Computed values

According to DD-PBE0, the O-site F dopant in a-InGaZnO₄ (at an O site originally bonded to Ga at 1.88 Å, Zn at 2.06 Å, Ga at 2.15 Å, In at 2.18 Å) (remark: a learned potential made the glass; not checked against measurements; one site in one model; may include the glass's own relaxation) has a charge-state transition level (+1/-1) under the CBM of -0.72 eV.